Calculated properties

Crystal & Space group & System & Theory & Remark & Bare in-plane plasma frequency ωp,ab [eV] \\
\hline
NaCl-type YAs & - & (001)-plane biaxial strain: -1.5% & r2SCAN & doubtful & 1.931 \\
kotulskite (PdTe) & P63/mmc, no. 194 & - & PBEsol & doubtful & 5.441 \\
Ti2Mo3 & R-3m & - & PBEsol & doubtful & 4.126 \\
CaAl2Ge2 & P-3m1, no. 164 & - & PBEsol & doubtful & 2.233 \\
CaAl2Ga2 & P-3m1 & on the lattice of CaAl2Si2 & PBEsol & doubtful & 5.525 \\
NbGa3 & I4/mmm & +1.5% biaxial strain in the (001) plane, other dimensions held & PBEsol & doubtful & 2.174 \\
beta-LiAl & Fd-3m, no. 227 & +3% axial strain along [111] at fixed cross-section & r2SCAN & doubtful & 2.436 \\